First-principles data

Formula, Symmetry, System, Method, Remark, Result
Ag1 I4 In1, P2/m, -, PBE+D3, -, hole conductivity effective mass (directional harmonic mean) 0.892 m0; shear modulus (VRH average) 9.57 GPa; modulus of elasticity (Hill average) 24.59 GPa; Poisson's ratio (Hill) 0.285
C2 Si1 Ti1, R3m, "neutral Ti vacancy defect, 28 atoms per supercell", GGA-PBEsol, doubtful, total magnetic moment per cell 2 μ_B
N3 Nb2 Ta1, R32, "B-for-N substitution, -1% biaxial strain in the (0001) plane, 1/12 doping", GGA-PBEsol, doubtful, substitution energy 3.34 eV
O2 Ti1, -, "(100)-cut slab, roughly 9 angstroms thick", GGA-PBE, -, E_vac − E_VBM 7.68 eV